At the MACE-MPA-0 (machine-learned potential) level, the Ti$_{2}$Ni$_{2}$GeSi(100) surface (Pmn2$_{1}$, No. 31) (7.4 Å thin film) shows a surface energy γ of 2.24 J/m^2.

According to LDA, the neutral $\mathrm{v_{Mn}}$ defect in Sc$_{2}$MnGeTe$_{5}$ (P3m1, No. 156) (supercell of 36 atoms) (remark: doubtful: the moment doesn't fit the electron count, so bands are partly filled on this k-mesh) has a net spin magnetic moment per cell of 13.64 μ_B and a maximum spin magnetic moment on a single atom of 4.321 μ_B.

At the PBEsol level, the $\mathrm{O_{N}}$ defect in AlN (F-43m, No. 216) (1/27 substitution) (remark: doubtful) shows a net spin magnetic moment per cell of 0.330 μ_B and a maximum spin magnetic moment on a single atom of 0.001 μ_B.

According to PBEsol, the (110) surface of ZrTiSi4 (F222) (4.2 Å film) has a work function φ of 3.60 eV.

According to PBE, ordered Pb$_{2}$Si$_{0.5}$Ge$_{0.5}$ (P4/mmm, No. 123) has a DOS near E$_{F}$ (about ±0.4 eV) of 0.386 states/eV per atom.

At the PBE level, the Ga$_{2}$CO(11-20) surface (R3m, No. 160) (9.9 Å thin film) (remark: doubtful: it includes the strain energy of another functional's geometry) shows a surface energy γ of 1.11 J/m^2.

At the rSCAN level, the neutral $\mathrm{v_{Sc}}$ defect in Sc$_{2}$InN$_{3}$ (Immm, No. 71) (supercell of 30 atoms) (remark: doubtful: the moment doesn't fit the electron count, so bands are partly filled on this k-mesh) shows a net spin magnetic moment per cell of 2.821 μ_B and a maximum spin magnetic moment on a single atom of 0.265 μ_B.

According to LDA, the $\mathrm{N_{O}}$ defect in tetragonal ZrO$_{2}$ (doped with 6.25% nitrogen) has a net spin magnetic moment per cell of 1 μ_B and a maximum spin magnetic moment on a single atom of 0.663 μ_B.

At the LDA level, a slab cut parallel to the (001) plane of SnSe (around 12 Å in thickness) shows a CBM depth below vacuum of 4.04 eV.

At the SevenNet-0+D3(BJ) (machine-learned potential) level, InAlO$_{3}$ (R3c, No. 161) shows a volume per atom of 10.3 Å³/atom.

When MgO (Fm-3m) is measured, the electron affinity is 0.85 eV. At the PBE0@PBE level, the MgO(110) surface (6.0 Å thin film) shows a CBM depth below vacuum of 2.08 eV.

At the PBEsol level, the (100) surface of Mg3H2Cl4 (I4/mmm) (10.9 Å film) shows a surface energy γ of 0.19 J/m^2.

According to PET-MAD-S 1.6 (machine-learned potential), the $\mathrm{As_{C}}$ defect in Ba$_{2}$Ag$_{2}$CS (P-6m2, No. 187) (1/4 substitution) has a substitutional energy of -4.77 eV.

According to r²SCAN, the TaWN$_{2}$(11-20) surface (P-6m2, No. 187) (4.4 Å thin film) (remark: doubtful: it includes the strain energy of another functional's geometry) has a surface energy γ of 2.68 J/m^2.

At the PBE0@PBE level, the (11-20) surface of GaAl2As3 (P3m1) (10.1 Å film) shows a computed E$_{g}$ (direct) of 2.435 eV.

At the PBE level, the HfIrSi$_{2}$(010) surface (Pmn2$_{1}$, No. 31) (11.5 Å thin film) shows a surface energy γ of 1.66 J/m^2.

At the vdW-DF-C09 level, a nanosheet of MgSn$_{3}$O$_{4}$ (I4mm, No. 107) (2 layers thick) (remark: doubtful) shows an ionization potential of 5.03 eV.

According to LDA, MoGe (P6/mmm, No. 191) (remark: doubtful: it includes the strain energy of another functional's geometry) has a formation enthalpy of 0.04 eV atom⁻¹.

At the PBE level, the B2 YAu(110) surface (7.6 Å thin film) shows a surface energy γ of 0.96 J/m^2.

At the PBEsol level, ordered Mg$_{0.5}$Zn$_{0.5}$O (R-3m, No. 166) shows a formation enthalpy of -2.07 eV atom⁻¹.

At the r²SCAN level, the (101) surface of InTe (I4/mcm) (10.8 Å film) (remark: doubtful: it includes the strain energy of another functional's geometry) shows a surface energy γ of 0.38 J/m^2.

At the PBEsol level, Y$_{2}$ScInN$_{4}$ (C2/m, No. 12) shows a cell parameter a of 21.87 Å, a cell parameter along the b axis of 3.344 Å, a cell length c of 5.756 Å, a calculated density of 6.243 g/cm3, a mean nearest-neighbor separation of 2.329 Å and a conventional-cell β of 95.81 deg.

According to PBE, the $\mathrm{B_{Ge}}$ defect in ordered Ge$_{0.5}$Si$_{0.5}$O$_{2}$ (P-42$_{1}$m, No. 113) (1/4 substitution) (remark: doubtful: it includes the strain energy of another functional's geometry) has a substitutional energy of 1.61 eV.

At the PBE level, a slab cut parallel to the (010) plane of PtGe (around 7 Å in thickness) shows a DOS near E$_{F}$ (about ±0.2 eV) of 0.424 states/eV per atom.

At the HSE06 level, the $\mathrm{Sb_{Se}}$ defect (site 3 of 5) in ordered WSe$_{1.25}$Te$_{0.75}$ (P3m1, No. 156) (1/15 substitution) shows a computed largest spacing between adjacent energy levels near the Fermi level of 0.780 eV and a computed HOMO-LUMO gap of 0.000 eV.

At the r²SCAN level, the zircon-type LuPO$_{4}$(110) surface (7.2 Å thin film) shows a mean nearest-neighbor separation of 1.657 Å, a slab thickness between the outermost nuclei of 6.606 Å and a separation of the closest pair of atoms of 1.527 Å.

According to PBE, the (001) surface of W5Mo2 (C2/m) (15.8 Å film) has a DOS near E$_{F}$ (about ±0.2 eV) of 0.673 states/eV per atom.

According to PBE, CsK$_{3}$I$_{2}$Br$_{2}$ (I4/mmm, No. 139) has a formation enthalpy of -1.69 eV atom⁻¹.

Experiment gives bulk Mg2Si (Fm-3m) a smallest direct gap of 2.17 eV. According to r2SCAN+D3(BJ), the antifluorite Mg$_{2}$Si(110) surface (4.5 Å thin film) has a computed E$_{g}$ (direct) of 0.847 eV.

Experimentally, SnS2 (P-3m1) has a formation enthalpy of -167 kJ/mol (298 K). At the LDA level, 4H-SnS$_{2}$ (remark: doubtful: it includes the strain energy of another functional's geometry) shows a formation enthalpy of -0.49 eV atom⁻¹.

At the PET-OMat-S (machine-learned potential) level, RuCo$_{6}$ (C2/m, No. 12) (remark: without LO-TO splitting) shows a top zone-centre optical mode of 236 cm-1.

According to PET-OMat-S (machine-learned potential), SnGe$_{3}$Si$_{8}$ (P1, No. 1) has a formation enthalpy of 0.04 eV atom⁻¹.